MgLaPdSi2 [F222] was studied in HSE06, where its computed band gap equals 0.00 eV.
BaPtWO6 [P312] was studied in DD-r2SCANH, where its computed band gap equals 3.93 eV.
Cd4ZnS5 [R3m] was studied in r2SCAN+D4, where its computed band gap equals 1.62 eV.
Within HSE06, TlSbBr6 [C2/m] is found to have a computed band gap of 1.62 eV.
Within PBEsol, Ti2MnVPt4 [No. 65] (remark: doubtful) is found to have a computed band gap of 0.00 eV.
Within r2SCAN+D3(BJ), BiSe2S3F [No. 1] is found to have a computed band gap of 0.21 eV.
Within LDA, TaNbCuAl3 [No. 160] (uniaxial strain ε = +1% along [1-100]) is found to have a computed band gap of 0.00 eV.
YSc2InN4 [No. 139] (uniaxial strain ε = +2% along [110]) was studied in GW (G0W0 from PBEsol), where its computed band gap equals 1.62 eV.
Pd3TeS3Se2 [No. 8] was studied in OFR2, where its computed band gap equals 0.00 eV.
Within PBEsol, Mn2AlGe [No. 107] (uniaxial strain ε = -1% along [110]) is found to have a computed band gap of 0.00 eV.
Within HSE06+D3(BJ), ScSbSe3 [No. 11] (uniaxial [100] strain of +2%, laterally clamped) is found to have a computed band gap of 1.03 eV.
Within DD-PBE0, Cs6OPo2 [No. 164] is found to have a computed band gap of 2.76 eV.
Within HSE12, Sr2AlNbO6 [No. 123] is found to have a computed band gap of 2.34 eV.
Within BEEF-vdW, stannite Cu2HgGeTe4 [No. 121] is found to have a computed band gap of 0.00 eV.
PbZn3SSe3 [No. 25] was studied in DD-PBE0, where its computed band gap equals 1.45 eV.
Ca4N2ClI [No. 166] ((11-20) in-plane biaxial strain of +2.4%, no out-of-plane cell relaxation) was studied in r2SCAN, where its computed band gap equals 2.70 eV.
Ru7Pd [No. 229] (lattice fixed to that of Fe7Pd) was studied in r2SCAN+SOC, where its computed band gap equals 0.00 eV.
Au2Al2SSe3 [No. 5] was studied in PBEsol, where its computed band gap equals 1.59 eV.
Within PBEsol, YAsO4 [No. 88] (lattice fixed to that of ScAsO4) is found to have a computed band gap of 4.43 eV.
Ti2N [No. 164] ([11-20]–[1-100] shear strain: +2.4%) was studied in PBEsol, where its computed band gap equals 0.00 eV.
K2Ca2IBr5 [No. 38] was studied in SCAN, where its computed band gap equals 4.22 eV.
ZrPtSn [F-43m] (-3% uniaxial strain along [001]) was studied in WC, where its computed band gap equals 0.83 eV.
Within HSE12, ordered Cd0.25Hg0.75Te [No. 121] is found to have a computed band gap of 0.52 eV.
Within WC, Sr2AgAs [No. 166] is found to have a computed band gap of 0.42 eV.